{"formula": "La6RhCo2", "sg": "P-31m", "case": "(10-10) surface, 12.1 Å film", "xc": "rMS-RPBEl", "calculated energy gap [eV]": 0.00}
{"formula": "(100) Ir2Mg2Sr surface", "sg": "I4/mmm, #139", "case": "13.1 Å film", "xc": "revTPSS", "E_vac − EF [eV]": 3.70}
{"formula": "IrRu2W", "sg": "Cmcm, #63", "xc": "r2SCAN meta-GGA", "ΔHf [eV/atom]": -0.24}
{"formula": "(11-20) CdCl6IrRb surface", "sg": "P312, #149", "case": "6.5 Å film", "xc": "DFT (PBEsol)", "conduction band minimum below the vacuum level [eV]": 5.31}